Computed values

Q: What does PET-OMAD-S (machine-learned potential) give for CaPtAuAl₂ in P4/nmm, no. 129?
A: The Hill shear modulus is 20.47 GPa, the Young's modulus (Voigt–Reuss–Hill average) is 57.33 GPa, the elastic modulus C11 is 122.5 GPa, the elastic modulus C12 is 65.60 GPa, the elastic modulus C13 is 94.26 GPa and the elastic modulus C33 is 130.0 GPa.

Task: estimate the rVV10 result for an ultrathin sheet of HfZrVS₆ in Cm, no. 8 (1L).
Answer: energy of cleavage 0.4 J/m²

Q: What does r2SCAN give for Al₂BP₂As(1 0 0) surface in I4̄m2, no. 119 (7.3 Å thick)?
A: The electron affinity is 4.7 eV.

Task: estimate the r²SCAN+SOC result for Mo at the Pd position in Pd₂B in Pnnm, no. 58 (1/16 substitution).
Answer: density of states within about 0.4 eV of the Fermi energy 0.338 states/eV per atom